amorphous InGaZnO4 (cooled at 270 K/ps), O atom (neighbours Ga at 1.77 Å (which has 4 O), Ga at 1.86 Å (4 O), In at 2.10 Å (5 O); 3.3 Å from the defect) at an O vacancy (charge +2; the missing O was bonded to 1 In and 2 Ga; nearest metals Ga at 2.1 Å, In at 2.2 Å, Ga at 2.4 Å, Zn at 3.0 Å and Ga at 3.0 Å), 1 eV broadening, energy scale calibrated to ZnO's measured peak; r2SCAN with half a core hole (remark: such values missed their lab check; a learned potential made the glass; includes a lasting rearrangement of the glass); X-ray absorption onset E_onset at the O K edge (0.25 Mb criterion): 532.87 eV; spectral centroid Ec of the oxygen K-edge absorption in the range 528 to 548 eV: 539.33 eV; O K-edge XANES peak energy (peak 1 of 3): 535.3 eV; absorption peak position E_peak at the O K edge (peak 2 of 3): 537.7 eV; photon energy at the 3rd of 3 O K-edge absorption maxima: 546.8 eV